Calculated properties

With PET-OMat-S (machine-learned potential), we obtain for orthorhombic Li2SnSSe2 in Imm2 a lowest zone-centre optic mode frequency (negative when imaginary) of 52.39 cm-1.

Calculations on tetragonal Zr5Cr in P4/mmm with r2SCAN yield a lowest zone-centre optic mode frequency (negative when imaginary) of 66.64 cm-1.

With PBEsol, we obtain for cubic InAs in Pa-3 a lowest zone-centre optic mode frequency (negative when imaginary) of 40.65 cm-1.

With PET-MAD-S 1.6+D3(BJ) (machine-learned potential), we obtain for orthorhombic SbNbO4 in Cmc21 (-1.6% (001) biaxial strain) a lowest zone-centre optic mode frequency (negative when imaginary) of 64.03 cm-1.

Calculations on SrZn2AlSi in Imm2 with PET-OMat-S (machine-learned potential) yield a lowest zone-centre optic mode frequency (negative when imaginary) of 98.01 cm-1.

Calculations on tetragonal Li2PbGeSe4 in I-42m with r2SCAN yield a lowest zone-centre optic mode frequency (negative when imaginary) of -32.41 cm-1, a mean electronic dielectric constant ε∞ of 8.182, a mean long-wavelength refractive index of 2.860 and an optical anisotropy Δn (ne − no) of 0.000.

Calculations on rhombohedral CdGe2As2 in R-3m with r2SCAN+rVV10 yield a lowest zone-centre optic mode frequency (negative when imaginary) of 69.78 cm-1.

With PBEsol, we obtain for Mn5Pt in Cmmm (remark: doubtful) a lowest zone-centre optic mode frequency (negative when imaginary) of 137.5 cm-1.

With MACE-MPA-0 (machine-learned potential), we obtain for hexagonal ScAgGa in P-6m2 a lowest zone-centre optic mode frequency (negative when imaginary) of 67.42 cm-1.

Calculations on triclinic CdZnSi2SbP3 in P1 (external pressure of 8 GPa) with HSE06 yield a lowest zone-centre optic mode frequency (negative when imaginary) of 59.96 cm-1.

Calculations on MgCdZnTe3 in Imm2 with PBEsol yield a lowest zone-centre optic mode frequency (negative when imaginary) of 36.21 cm-1.

Calculations on In4AlP4Bi in Imm2 with PET-OMat-S (machine-learned potential) yield a lowest zone-centre optic mode frequency (negative when imaginary) of 30.05 cm-1.